Crystal; Space group; Case; Theory; Remark; Result
reaction Ru(PhEt)(chd)* → Ru(chd)* + PhEt* on Ru(10-15) precovered with 5.9 CO per nm²; -; 1.69 nm² cell, PhEt: ethylbenzene, chd: 1,3-cyclohexadiene; harmonic transition-state theory on rev-vdW-DF2; "this method missed its lab check on clean surfaces' barriers; may be too fast, as any rise to the separated fragments isn't counted"; log10 of the reactive uptake coefficient at 300 °C, excluding site blocking by the layer 0.0
inward fluorine diffusion at Mo3Si(110) (Si-terminated); -; θ_F = 4.4 nm⁻² (3 atoms/cell), least-bound adatom, IS: lowest on-surface minimum, FS: lowest subsurface minimum at depth ≤ 2.15 Å, rest of the adlayer still adsorbed; rev-vdW-DF2; "not checked against measurements; the saddle leads to a state with another adatom moved"; kinetic prefactor (300 °C) 1.3e+12 s⁻¹
V-substituted InGaZnO4 (R3m, 11.1% of the Zn sublattice, 1.4×10²¹ cm⁻³); -; Ga and Zn on separate crystal planes, periodically arranged neutral dopants, cell fixed to the undoped r2SCAN one, spin-orbit interaction omitted; HSE06 on r2SCAN geometries; not checked against measurements; "band velocity at the Fermi surface normalized to the undoped band's (corrected for the dopant array's band folding) 1.01; spectral weight retained by the unfolded band at EF 98 %; projection of the band onto V atoms at the Fermi surface 1.0 %; site-projected band weight at the Fermi surface (replaced atom, before doping) 0.9 %"
5-atom Ti cluster on CH3-covered Si(111) with full coverage of one CH3 on each top-layer Si atom; -; most stable configuration found, no reaction with the surface; rev-vdW-DF2; "the same calculation in r2SCAN+rVV10 missed its lab check; may include a change of the surface itself; includes a change of depth between the clusters; rests on an intact structure that is metastable against reacting with the surface"; reaction energy for dissociation into adsorbed fragments of 3 and 2 atoms 3.83 eV
amorphous In-Ga-Zn oxide (In:Ga:Zn = 5:1:3); -; "H atom (of a hydroxyl; nearest O at 0.994 and 1.68 Å; its O has Ga at 1.97 Å (which has 4 O), In at 2.16 Å (5 O), Zn at 2.35 Å (5 O)) at interstitial H (charge +1; as a hydroxyl; nearest metals Ga at 2.3 Å, In at 2.5 Å, Ga at 2.8 Å, In at 2.9 Å and Zn at 3.0 Å)"; HSE06 on r2SCAN geometries; "such values missed their lab check, which had only other elements; a learned potential made the glass; includes a lasting rearrangement of the glass"; "NQCC C_Q for ²H 0.211 MHz; EFG asymmetry parameter η 0.11"
Si–O bond cleavage in Si(OSiH3)(OH)2-OH (SiO2 cluster model) by HF with HCl in aqueous solution; -; with 3 extra water molecules treated explicitly, 1 mol L⁻¹ preassembled etchant, via an associative pathway; DLPNO-CCSD(T)/CBS//B3LYP-D4 plus ωB97M-V/SMD solvation; "this method missed its lab check; the change with temperature is unreliable"; decadic logarithm of the Eyring–Polanyi rate per bond in s⁻¹ at 80 °C with the pre-formed etchant complex at 1 mol dm⁻³ 1.7
HfC; Fm-3m; vacancy-assisted Fe migration, on the Hf sublattice, in a pair with one Hf vacancy; RPBE on r2SCAN geometries; "the same calculation in r2SCAN missed its lab check; a lower path may be missing"; activation energy of diffusion at a fixed vacancy concentration 2.74 eV
splitting of the Si–Si bond of the Si model cluster SiH3-SiH3 on reaction with the OH⁻ anion under aqueous conditions; -; microsolvated with 1 extra H2O, 1 mol·L⁻¹ etchant, associative (via adduct); r2SCAN-D4/SMD//B3LYP-D4; "this method missed its lab check; with so few waters the separated reactants lie too high, so the etchant seems too reactive"; Gibbs free energy change from the separated reactants to the product complex at 25 °C -84.0 kJ mol⁻¹
reaction [Y(C4H5O6)(H2O)6]²⁺ ⇌ [Y(C4H4O6)(H2O)5]⁺ + H2O + H⁺ in aqueous solution; -; ligand, in any protonation state: L-tartrate; ωB97M-V/C-PCM//B3LYP-D4 with no outer waters and a literature proton hydration energy; the same calculation in ωB97M-V/SMD missed its lab check; acid dissociation constant (pKa) at 25 °C -4.0
amorphous Si3N4 with 4.3 NH2 and 4.3 NH per nm²; -; band of the N-H stretch of NH bonded to Hf and Si (one mode per cell) at the reacting site after the step N-H* + HfCl4 → N-HfCl3* + HCl, 1.2 nm² cell; r2SCAN+rVV10; "such values missed their lab check in r2SCAN+rVV10; one small patch, and a learned potential made the glass; the product may have lower forms"; "band position (harmonic approximation) 3542 cm⁻¹; Morse-corrected vibrational frequency 3384 cm⁻¹; harmonic frequency with H replaced by D 2590 cm⁻¹"
bare (111)-oriented rhodium surface; -; C atom (bonded to 3 H and N, and to Rh of the surface) of intact adsorbed Ta(NMe2)5, coverage 1.01 × 10¹⁴ cm⁻²; RPBE ΔSCF on r2SCAN+rVV10 geometries; "not checked against measurements; at best metastable, as a reacted form is lower"; C 1s binding energy plus the adsorbate-free surface's work function, minus the 1s binding energy of C bonded to 3 H and N in gas-phase Ta(NMe2)5 -0.44 eV
cubic BN; -; vanadium substitutional on B, total spin moment of 2 μB in the 0 charge state and 3 μB in the -1 charge state; HSE; such barriers missed their lab check, and real ones can be far lower; "classical electron-capture energy barrier from the crossing of the configuration-coordinate curves, initial charge 0 0.01 eV; Marcus barrier for conduction-band electron capture by the 0 charge state 0.01 eV"
amorphous MgSiO3; -; reaction Mg-O + HCl → Mg-Cl + H-O of one molecule with one Mg-O bond, at one 1.92 Å bond picked as typical, with the attacked Mg bonded to 6 O, and the leaving O to 1 Si and 2 Mg at angles of 127° and 128° to the bond; r2SCAN+rVV10; "a learned potential made the glass; other bonds change too; the molecule falls apart with no barrier; includes a lasting rearrangement of the glass"; ZPE(products) − ZPE(free reactant molecule) − ZPE(empty glass) 0.15 eV
Al3Ta; I4/mmm; TiAl3-type (D022) structure, pulled in tension along [100] under a constant hydrostatic tension of 2 GPa, other stresses allowed to relax, stress and strain zeroed at the hydrostatic state; r²SCAN; -; "ε_trans (⊥ load, ⊥ [010]) at ε_axial = +1% -0.1 %; ε_trans (⊥ load, ⊥ [010]) at ε_axial = +2.5% -0.3 %; ε_trans (⊥ load, ⊥ [010]) at ε_axial = +5% -0.4 %; ε_trans (⊥ load, ⊥ [010]) at ε_axial = +7.5% -0.5 %; ε_trans (⊥ load, ⊥ [010]) at ε_axial = +10% -0.5 %; ε_trans (⊥ load, ⊥ [010]) at ε_axial = +12.5% -0.3 %"
antipolar Pbca-Hf0.75Zr0.25O2 with 12.5% of the host cations replaced by gadolinium and 3.12% of the oxygen sites left vacant to compensate; -; stress-free, Hf21Zr7Gd4O62 SQS supercell, one configuration; GGA-PBEsol; not checked against measurements; "min(apc, bpc, cpc) 5.056 Å; intermediate pseudocubic lattice parameter 5.119 Å; max(apc, bpc, cpc) 5.255 Å"
alpha-quartz SiO2; -; O-site vacancy adjacent to a Ge substitutional on Si, spin magnetic moments of 1 and 0 μB in charge states +1 and 0, respectively, metastable in charge state 0; HSE06 + one-dimensional multiphonon theory; "one charge is never the lowest (negative U); such values missed their lab check badly, and real capture can be far faster"; "direct MPE hole capture cross section at 300 K (initial charge 0) 4.6e-21 cm²; direct MPE hole capture cross section at 150 K (initial charge 0) 1.2e-21 cm²; direct MPE hole capture cross section at 450 K (initial charge 0) 2.2e-20 cm²; hole capture coefficient Cp at 300 K by direct multiphonon capture, initial charge state 0 2.6e-14 cm³/s; thermal activation energy of σp near 300 K, hole capture by the defect in charge state 0 0.08 eV"